[PBE+D3(BJ)] TaS2, sheet, two layers, turned 180°, S over a hollow: DOS near EF (about ±0.2 eV) = 0.742 states/eV per atom, interlayer binding energy Eb of the two sheets = 0.539 J/m2
[PBE+D3(BJ)] cubic CsSnBr3 [Pm-3m]: V/N = 39.0 Å3/atom
[r2SCAN] Bi₂Se₂Te, 2D slab, two layers, parallel, Se over Se: electron affinity χ = 4.69 eV
[PBE+D3] BiSbSeTe₂, 2D slab, two layers, parallel, Te over Se: theoretical minimum direct band gap = 0.494 eV
[r2SCAN] LiAg3 [I4/mmm]: V/N = 16.6 Å3/atom
[MACE-MPA-0+D3(BJ) (machine-learned potential)] TiSiC₂ [P6₃mc, no. 186]: B0 = 179 GPa
[PET-OMat-S (machine-learned potential)] Ta₄Nb₂C₃N₃ [P6̄2m, no. 189], 1 + 1 superlattice: C44 = 154.5 GPa
[LDA] nickel dibromide, 2D slab, two layers, parallel, Br over a deeper Br: electron affinity χ = 5.57 eV